DFT results

According to DFT (r2SCAN), a (010)-oriented surface of Ba2Ru7O18 [P-1, #2] (terminated by RuO2 over O, from the bulk band edges) has an EA of 5.59 eV.
According to hybrid DFT (HSE06), a (110)-oriented surface of Ca3Zr2O7 [Cmcm, #63] (terminated by Ca over ZrO4, from the bulk band edges) has an EA of 0.18 eV.